Relaxed structures from a DFT study of an O vacancy near the interface of nitrided SiO2 on Si(001)

They can include metastable forms and reference structures, such as a clean host or a free molecule. Learned potentials proposed many of the starting structures, and made any amorphous part.

A periodic cell (H10N18O157Si338, charge +2), relaxed in HSE06:
523
Lattice="12.1738 12.1738 0 -12.1738 12.1738 0 0.1774 0.0424 29.7856" pbc="T T T"
O 0.735 17.935 0.145
O 0.734 5.752 0.159
O -7.301 9.83 0.179
O 4.884 9.834 0.18
Si -1.469 11.729 0.343
O -4.956 14.767 0.339
O 7.215 14.767 0.34
Si 10.704 11.726 0.356
Si -10.556 12.471 0.389
Si 1.617 12.474 0.378
Si 4.02 5.377 0.577
Si -1.414 7.882 0.619
Si -5.81 10.361 0.623
Si 6.376 10.36 0.621
Si -3.408 15.22 0.58
Si 8.76 15.228 0.586
Si 4.019 17.549 0.576
Si -1.412 20.077 0.618
O 1.281 3.398 0.669
Si -8.751 9.272 0.727
Si 3.432 9.28 0.73
Si -6.391 14.093 0.685
Si 5.779 14.091 0.685
O 1.276 15.581 0.67
Si -3.684 6.996 0.763
Si -3.676 19.163 0.754
Si 0.068 6.338 1.576
Si 0.069 18.522 1.563
Si 1.41 2.205 1.778
Si -1.229 9.881 1.821
Si -2.379 13.431 1.752
Si 9.791 13.434 1.752
Si 1.407 14.38 1.771
Si -1.234 22.059 1.842
Si -3.565 4.964 1.916
Si 3.753 7.291 1.889
Si -4.826 8.647 1.925
Si 7.352 8.64 1.919
Si -7.318 15.839 1.924
Si 4.852 15.837 1.923
Si -3.558 17.134 1.911
Si 3.753 19.462 1.89
Si -9.75 10.93 1.972
Si 2.426 10.938 1.969
Si -6.073 12.207 2.012
Si 6.105 12.206 2.011
Si -0.533 1.838 3.122
Si -1.614 5.442 3.108
Si 1.836 6.758 3.136
Si -0.532 14.013 3.12
Si -1.609 17.621 3.103
Si 1.834 18.931 3.133
Si -4.147 12.786 3.227
Si 8.025 12.788 3.229
Si -5.435 16.497 3.215
Si 6.734 16.496 3.217
Si -6.619 7.916 3.257
Si 5.556 7.915 3.253
Si -3.006 9.289 3.258
Si 9.161 9.287 3.266
Si 0.601 10.303 3.252
Si -7.935 11.639 3.309
Si 4.241 11.64 3.308
Si -9.091 15.143 3.27
Si 3.078 15.141 3.267
Si 0.602 22.477 3.261
Si 0.038 0.023 4.544
Si -1.118 3.649 4.535
Si 2.431 4.886 4.495
Si -2.318 7.329 4.454
Si 0.038 12.196 4.54
Si -4.794 14.645 4.541
Si 7.378 14.646 4.545
Si -1.114 15.826 4.532
Si 2.429 17.059 4.493
Si -2.318 19.502 4.457
Si -6.027 6.105 4.614
Si 1.251 8.508 4.596
Si -7.277 9.758 4.578
Si 4.897 9.757 4.576
Si -6.026 18.279 4.612
Si 1.252 20.678 4.598
Si -3.596 11.028 4.672
Si 8.574 11.029 4.675
Si -8.472 13.416 4.7
Si 3.702 13.415 4.699
Si -2.967 3.078 5.898
Si 0.664 4.276 5.921
Si 4.27 5.488 5.89
Si -4.146 6.722 5.876
Si -0.573 7.918 5.926
Si -9.086 9.131 5.936
Si 3.087 9.131 5.934
Si -5.452 10.377 5.947
Si 6.719 10.377 5.949
Si -2.965 15.253 5.894
Si 0.667 16.449 5.922
Si 4.268 17.661 5.888
Si -4.147 18.895 5.877
Si -0.573 20.09 5.928
Si -1.743 11.611 5.968
Si 10.43 11.609 5.969
Si -10.335 12.792 5.963
Si 1.838 12.789 5.963
Si -6.598 14.03 5.956
Si 5.574 14.031 5.958
Si 1.264 2.467 7.297
Si -3.572 4.906 7.266
Si 0.047 6.1 7.28
Si 3.693 7.3 7.282
Si -4.799 8.532 7.26
Si 7.374 8.531 7.259
Si -1.155 9.75 7.291
Si -9.7 10.954 7.291
Si 2.472 10.952 7.293
Si -6.032 12.194 7.312
Si 6.139 12.193 7.313
Si -2.368 13.442 7.288
Si 9.806 13.44 7.289
Si 1.266 14.638 7.299
Si -7.257 15.861 7.278
Si 4.916 15.862 7.279
Si -3.573 17.078 7.265
Si 0.048 18.272 7.282
Si 3.694 19.473 7.282
Si -1.154 21.923 7.292
Si 3.096 3.066 8.647
Si -1.764 5.512 8.648
Si 1.87 6.704 8.65
Si -6.634 7.911 8.62
Si 5.539 7.911 8.621
Si -2.991 9.147 8.638
Si 9.183 9.145 8.636
Si -7.872 11.576 8.643
Si 4.3 11.575 8.644
Si -4.188 12.8 8.638
Si 7.985 12.798 8.636
Si -5.422 16.481 8.621
Si 6.752 16.486 8.621
Si -1.765 17.682 8.647
Si 1.873 18.875 8.649
Si -0.553 1.866 8.657
Si 0.668 10.331 8.661
Si -0.555 14.041 8.656
Si 3.099 15.239 8.651
Si 0.672 22.506 8.659
Si -1.14 3.701 10.002
Si 2.508 4.897 10.02
Si -6.021 6.119 10.019
Si 6.149 6.115 10.016
Si -2.384 7.331 10.017
Si 1.258 8.506 10.036
Si -7.269 9.732 9.984
Si 4.9 9.731 9.986
Si -3.594 10.967 9.995
Si 8.578 10.965 9.992
Si -12.107 12.184 9.974
Si 0.06 12.184 9.974
Si -8.486 13.404 9.989
Si 3.69 13.399 9.993
Si -4.806 14.639 9.961
Si 7.369 14.639 9.956
Si -1.144 15.874 10.004
Si 2.508 17.071 10.024
Si -2.387 19.501 10.013
Si 1.265 20.682 10.031
Si -2.982 3.095 11.311
Si -5.44 10.343 11.325
Si 6.734 10.341 11.324
Si -1.749 11.565 11.329
Si 10.428 11.561 11.322
Si -6.643 14.024 11.298
Si 5.54 14.023 11.299
Si -2.981 15.262 11.318
Si 0.684 4.285 11.375
Si 4.326 5.532 11.399
Si -4.198 6.719 11.391
Si -0.576 7.924 11.407
Si 3.084 9.12 11.386
Si -10.3 12.774 11.359
Si 1.869 12.777 11.353
Si 0.683 16.456 11.375
Si 4.329 17.712 11.398
Si -4.2 18.88 11.387
Si -0.57 20.092 11.392
Si 3.09 21.292 11.384
Si -6.087 12.179 12.628
Si 6.093 12.175 12.634
Si -2.334 13.428 12.612
Si 9.848 13.431 12.598
Si 1.328 2.446 12.703
Si -3.581 4.87 12.734
Si 7.334 8.54 12.723
Si -4.828 8.551 12.735
Si -9.739 10.936 12.735
Si 2.414 10.936 12.729
Si 1.309 14.612 12.703
Si -7.184 15.848 12.678
Si 4.986 15.846 12.67
Si -3.585 17.039 12.739
Si 0.046 18.262 12.748
Si -1.171 21.94 12.738
Si 0.043 6.082 12.756
Si 3.701 7.346 12.814
Si -1.173 9.774 12.753
Si 3.717 19.527 12.82
Si -4.21 12.829 13.846
Si 7.987 12.831 13.849
Si -0.525 1.827 14.013
Si -7.896 11.545 14.03
Si 4.259 11.561 14.014
Si -0.525 13.983 14.028
Si -8.98 15.227 14.019
Si 3.186 15.229 14.002
Si -1.763 5.408 14.128
Si 1.823 6.728 14.143
Si 9.168 9.144 14.062
Si -3.011 9.18 14.086
Si -5.397 16.418 14.111
Si 6.773 16.436 14.093
Si -1.753 17.577 14.115
Si 1.833 18.899 14.131
Si -6.597 7.972 14.184
Si 5.564 7.959 14.171
Si 0.613 10.355 14.186
Si 0.62 22.502 14.17
Si -3.638 11.127 15.294
Si 8.527 11.079 15.271
Si 7.39 14.533 15.332
Si 2.519 4.838 15.366
Si -2.382 7.29 15.367
Si -8.401 13.392 15.367
Si 3.731 13.394 15.362
Si -4.761 14.524 15.353
Si 2.523 17.009 15.356
Si -2.389 19.447 15.366
Si 0.064 0.064 15.466
Si -1.122 3.547 15.495
Si -7.195 9.872 15.539
Si 4.912 9.854 15.497
Si 0.012 12.224 15.518
Si -1.129 15.729 15.477
Si -6.013 18.22 15.488
Si 6.171 18.222 15.49
Si 1.174 8.522 15.587
Si 1.201 20.689 15.588
Si 6.573 11.206 16.581
Si 10.142 12.135 16.623
Si -6.407 13.437 16.617
Si 5.744 13.447 16.58
Si 0.889 3.854 16.721
Si 4.168 5.823 16.719
Si -4.234 6.972 16.716
Si -5.538 11.208 16.686
Si -2.058 12.178 16.68
Si -10.284 13.092 16.737
Si 1.852 13.09 16.739
Si -2.805 14.576 16.661
Si 9.321 14.571 16.654
Si 0.877 16.037 16.695
Si 4.175 17.981 16.708
Si -4.252 19.158 16.716
Si 3.169 8.885 16.807
Si 3.215 21.052 16.792
Si -0.802 8.092 16.872
H -1.386 9.462 16.921
Si -0.788 20.237 16.855
O 3.716 7.363 17.02
O -4.903 8.486 17.014
O 7.262 8.514 17.001
O 3.716 19.517 17.016
H -1.369 21.611 16.963
O 1.395 2.388 17.286
O 1.389 14.579 17.273
O 0.716 4.857 17.987
O -9.849 12.137 18
O 2.328 12.156 18.003
H 5.624 13.948 17.977
H -6.595 13.998 17.981
O 0.721 17.063 17.953
O 8.996 15.264 18.138
O -3.134 15.381 18.096
O 4.237 5.172 18.215
N -2.206 11.356 18.232
O 4.237 17.325 18.205
N 7.203 10.841 18.291
N 10.046 11.328 18.28
N -9.123 9.474 18.44
N 3.012 9.497 18.442
O 0.419 10.475 18.378
N -4.974 10.793 18.35
O 0.468 22.586 18.384
Si -5.113 9.091 18.518
Si 7.059 9.126 18.496
Si 8.48 11.894 18.535
Si -10.162 10.774 18.813
Si 1.954 10.804 18.819
Si -3.751 6.664 19.01
O -6.583 8.713 19.028
O 5.587 8.833 19.03
Si -3.77 18.879 19.015
Si -3.693 11.673 19.087
Si -0.975 7.489 19.224
Si -0.974 10.589 19.198
Si -0.986 19.595 19.19
Si -0.917 22.67 19.179
O -3.984 13.273 19.277
O -4.048 8.243 19.419
O 8.148 8.317 19.4
Si 0.855 5.245 19.546
O -4.966 5.738 19.524
O 8.325 13.171 19.513
Si -3.785 14.874 19.493
Si 0.846 17.39 19.526
Si -8.072 8.715 19.609
Si 4.084 8.77 19.608
Si 8.403 14.849 19.577
O -5.03 18.057 19.571
Si 3.833 5.609 19.728
N -2.203 6.213 19.667
O 0.437 6.81 19.698
Si 3.821 17.747 19.717
N -2.23 18.383 19.662
O 0.424 18.963 19.711
O 3.774 7.214 19.926
O 6.917 15.381 19.946
O -5.252 15.49 19.857
O 3.734 19.348 19.941
N -1.211 9.029 20.039
N -1.254 21.173 20.011
O 2.357 5.021 20.079
O 2.346 17.154 20.064
O -0.268 4.376 20.333
O -0.293 16.522 20.276
O -10.168 11.02 20.409
O 1.969 11.039 20.413
O -0.826 11.711 20.377
O 11.532 11.695 20.357
Si -5.618 16.915 20.546
O -3.401 11.16 20.599
Si 6.558 16.863 20.554
Si -1.78 4.852 20.72
O 4.958 4.927 20.671
Si -1.808 16.964 20.699
O 4.964 17.069 20.651
N -2.759 3.34 20.816
N -2.782 15.478 20.788
O -8.102 9.595 20.976
O 4.042 9.634 20.98
Si -2.076 11.684 21.409
Si -9.225 10.548 21.643
Si 2.903 10.58 21.649
Si 10.588 11.882 21.578
Si -1.581 21.174 21.708
Si -1.442 9.029 21.779
O 7.334 17.137 21.949
O -4.835 17.164 21.944
O 9.968 13.187 22.039
O 10.083 10.535 22.15
O -2.337 13.082 22.069
O -2.752 8.21 22.24
O -1.673 17.516 22.236
O -2.829 20.339 22.237
O -1.692 5.364 22.272
O -8.706 11.909 22.325
O 3.459 11.942 22.31
Si -2.867 14.573 22.303
Si 9.314 14.677 22.34
O -1.684 10.509 22.414
O -0.14 8.482 22.571
O -0.263 20.888 22.567
O 2.151 21.833 22.723
O 2.152 9.708 22.764
O 7.876 14.346 22.996
O -4.328 14.399 23.019
O -6.342 12.687 23.072
O 5.828 12.694 23.055
O -1.794 15.185 23.326
O -1.796 3.054 23.385
Si -5.124 5.643 23.393
Si -5.142 17.786 23.404
O 5.438 5.505 23.466
O -4.715 7.198 23.539
Si -1.19 16.659 23.535
O 5.453 17.72 23.46
Si -1.187 4.545 23.581
Si 0.926 9.115 23.615
Si -7.866 12.483 23.573
Si 4.295 12.49 23.562
O 0.416 16.626 23.625
O -4.756 19.353 23.589
Si 0.894 21.37 23.599
O 0.412 4.474 23.651
Si -3.428 8.179 23.722
Si -3.462 20.308 23.754
O 2.889 5.256 24.012
Si -5.197 13.402 23.977
Si 6.965 13.385 23.974
O 2.901 17.425 23.98
O -8.341 13.928 24.163
O 3.844 13.938 24.16
O 8.388 9.626 24.317
O -3.804 9.651 24.31
O -4.382 4.754 24.527
O 7.891 12.218 24.544
O -4.396 16.918 24.544
O 0.386 22.633 24.458
Si 4.366 5.431 24.641
O 1.381 7.918 24.595
O 0.349 10.286 24.552
O -4.275 12.244 24.569
Si 4.372 17.614 24.624
H -2.482 19.694 24.641
O 1.223 20.151 24.584
Si 1.578 4.666 24.748
H -2.492 7.558 24.651
O 4.19 11.392 24.741
Si 1.584 16.832 24.711
O -8 11.388 24.753
O -1.828 17.208 24.907
O -1.83 5.07 24.953
O 10.273 11.448 24.985
O -1.906 11.444 25.081
Si -3.459 10.997 25.163
Si 8.719 10.988 25.152
O -6.005 14.136 25.214
O 6.183 14.14 25.202
Si -7.56 14.63 25.436
Si 4.621 14.639 25.431
O 4.531 6.791 25.492
O -7.529 16.251 25.483
O 4.666 16.259 25.46
O 4.515 18.969 25.489
O 1.877 3.312 25.563
O 1.896 15.497 25.553
Si -3.228 4.64 25.668
Si -0.536 10.909 25.738
Si -3.214 16.801 25.653
Si -0.534 23.12 25.696
O 1.144 17.869 25.842
O 1.121 5.678 25.894
O -6.829 9.389 25.926
O 5.359 9.392 25.919
Si 0.871 7.245 25.976
Si 0.824 19.413 25.974
Si -7.815 10.662 26.17
Si 4.363 10.662 26.158
O -0.702 7.41 26.251
O -3.118 15.316 26.277
O 9.048 15.318 26.272
O -0.74 19.497 26.321
Si -6.943 7.859 26.481
Si 5.243 7.861 26.479
O 0.323 12.034 26.503
O 0.288 24.221 26.517
O -9.205 10.03 26.727
O 2.98 10.024 26.72
O -3.819 10.778 26.72
O 8.408 10.794 26.713
O -0.94 21.98 26.74
O 6.706 7.351 26.849
O -3.491 17.829 26.843
O -3.532 5.639 26.869
O -5.479 7.356 26.855
O -0.946 9.854 26.88
N -8.404 14.226 26.904
N 3.783 14.24 26.901
Si 2.285 2.935 27.089
Si 2.289 15.114 27.08
O 1.65 7.841 27.239
O -2.99 8.176 27.247
O 1.63 20.033 27.207
Si -1.394 8.388 27.329
O -7.33 11.763 27.267
O 4.846 11.768 27.254
O -3.003 20.37 27.264
Si -1.407 20.563 27.327
Si -4.062 7.005 27.518
O -1.373 13.677 27.493
O 10.789 13.689 27.499
Si -4.054 19.17 27.513
Si -2.778 14.444 27.61
Si 9.384 14.456 27.615
O 1.15 2.006 27.717
Si 2.847 8.764 27.739
O 1.158 14.179 27.703
Si 2.831 20.935 27.735
Si 0.05 0.853 27.79
O 4.251 7.944 27.754
Si 0.064 13.015 27.767
H -4.903 13.528 27.832
O 4.229 20.108 27.75
N -3.938 13.227 27.877
N 8.234 13.229 27.885
H 7.267 13.527 27.896
O 2.326 4.229 28.081
Si -3.727 11.554 28.14
Si 8.462 11.559 28.145
Si -7.967 13.038 28.065
Si 4.212 13.041 28.057
O 2.321 16.408 28.074
O -0.875 8.099 28.815
O -0.873 20.383 28.822
O -2.654 3.327 28.858
O -2.303 11.337 28.906
O 9.893 11.33 28.895
O -2.64 15.488 28.857
O 7.324 10.848 29.043
O -9.227 12.616 28.993
O 2.953 12.623 28.986
O -6.83 13.674 29.023
O 5.353 13.669 29.017
O -4.234 6.792 29.092
O -4.863 10.854 29.052
O -4.224 18.941 29.085
H 5.096 5.62 29.197
O 2.571 9.209 29.25
H 5.098 17.793 29.198
O 2.555 21.367 29.25
N 0.212 0.121 29.367
N 0.216 12.293 29.354
Si 2.079 4.687 29.635
Si 2.077 16.864 29.629
